Compound & Symmetry & Case & Theory & avg. NN distance r$_{NN}$ [Å] & Minimum first-shell distance around Bi [Å] & Maximum first-shell Bi–neighbour separation r$_{max}$ [Å] \\
\hline
Bi$_5$SbTe$_6$ & P3m1 & +1.5% biaxial strain in the (0001) plane, other dimensions held & PBE+D3(BJ) & 3.105 & 3.077 & 3.275 \\